Crystal	Space group	Case	Theory	Calculated minimum direct band gap [eV]
ordered In0.25Ga0.75Se0.75S0.25	No. 156	under biaxial strain of +2% in the (0001) plane	HSE06@PBE	0.931